{"formula": "ordered Si0.5Ge0.5", "sg": "R-3m", "case": "+3% strain along [11-20], no Poisson relaxation", "experiment": "Si0.5Ge0.5 (alloy, amorphous): optical gap = 1.45 eV (film, hydrogenated a-Si,Ge:H, about 50 at.% Ge, glow discharge, Tauc plot)", "xc": "PBEsol", "theoretical band gap [eV]": 0.2}
{"formula": "ordered ReS1.25Se0.75", "sg": "P3m1", "xc": "PBE", "theoretical band gap [eV]": 0.0}
{"formula": "Cl4 Pb1 Sn1", "case": "ultrathin sheet, +4% uniaxial strain along the shortest lattice vector", "xc": "r2SCAN", "theoretical band gap [eV]": 2.7}
{"formula": "GaCl3", "case": "sheet", "xc": "HSE06", "theoretical band gap [eV]": 5.5}
{"formula": "Cl3 Cs1 Cu1", "sg": "C2221", "case": "under biaxial strain of +1% in the (001) plane, other dimensions fixed", "experiment": "Cl3 Cs1 Cu1 (hexagonal, P6122): optical gap = 2.2 eV (film, 298 K, direct, UV-Vis Tauc plot)", "xc": "HSE06", "theoretical band gap [eV]": 0.7}
{"formula": "Mo3InTe3", "sg": "P63/m", "case": "+1.5% biaxial strain in the (0001) plane", "experiment": "unstrained Mo3InTe3 (P63/m): band gap = 0 eV (a metal, no gap)", "xc": "LDA", "theoretical band gap [eV]": 0.0}
{"formula": "Al1 Ga1 In1 P3", "sg": "Imm2", "case": "(001) biaxial strain, ε = +3%", "xc": "HSE06@PBE", "theoretical band gap [eV]": 2.0}
{"formula": "Pt2Ni6GeSi7", "sg": "Pm", "xc": "PBE", "theoretical band gap [eV]": 0.0}